Calculated properties

When a surface Ga atom (bonded to 3 N, and to O of the adsorbate; level with the adsorbate-free surface's top heavy atom; Ga-N 1.90 to 1.93 Å, Ga-adsorbate O 1.87 Å) beside reacted acetylacetone (enol) (split into C5H7O2 (on Ga) and H (on N)) on clean (10-10) surface of GaN (adsorption density 1.01 nm⁻²) is calculated with HSE06 ΔSCF on r2SCAN+rVV10 geometries (remark: its lab check passed, but had no case like this; its calibration, in a metal, may not carry over; other products may be lower), the Ga 2p3/2 XPS binding energy referred to the vacuum level of the surface before adsorption and calibrated to a single measured peak is 1122.25 eV.

We ran HSE06 ΔSCF on r2SCAN+rVV10 geometries on a surface Ga atom (bonded to 3 O; 1.3 Å below the adsorbate-free surface's top heavy atom) beside reacted AlMe2Cl (split into CH3AlCl (on O) and CH3 (on O)) on bare amorphous InGaZnO4 (coverage 0.86 per nm²) (remark: its lab check passed, but had no case like this; one small patch, and a learned potential made the glass; its calibration, in a metal, may not carry over; other products may be lower) and found that its Ga 2p3/2 XPS binding energy referred to the vacuum level of the surface before adsorption and calibrated to a single measured peak is 1123.57 eV.